We ran GGA-PBEsol on AuK₂As in Cmcm (remark: doubtful) and found that its harmonic mean of the directional hole effective masses is 1.395 m₀.
When InAl₇P₃As₂Sb₃ in Pm is calculated with PET-OMAD-S (machine-learned potential), the polycrystalline longitudinal elastic wave velocity v_l is 5.216 km/s, the v_t (polycrystal) is 2.866 km/s and the Debye temperature Θ_D from the average sound velocity is 326.9 K.